Simulation summary

| formula | case | functional | remark | result |
|---|---|---|---|---|
| substitutional lanthanum on the zirconium site in an orthorhombic Hf0.5Zr0.5O2 capacitor with TiN(111) top and bottom electrodes | 2.5 Å from the electrode's outer plane at interface 1, at a site bonded to 6 O, 6.3×10¹³ per cm² | LAK | one site in one model; unstable Bader basins | Bader electron transfer from the defect to the electrode 0.24; lanthanum Bader charge 1.92 e |
| N substituting for O in a TiN(001)/monoclinic HfO2(010)/TiN(001) stack | 4.3 Å from the electrode's outer plane at interface 1, in the monoclinic HfO2, at a site bonded to 3 Hf, 9.4×10¹³ per cm² | LAK | one site in one model; includes another atom's leaving its site | Bader electron transfer from the defect to the electrode -1.40; nitrogen Bader charge -1.80 e |
| O interstitial in an electrode/dielectric/electrode stack of (010)-oriented monoclinic ZrO2 between TiN(001) | 2.0 Å from the electrode's outer plane at interface 1, 9.2×10¹³ per cm² | r²SCAN | one site in one model; the defect moves or rebonds away from this site | Bader electron transfer from the defect to the electrode -0.74; shortest bond length of the O atom, to Ti 2.07 Å; oxygen Bader charge -1.36 e |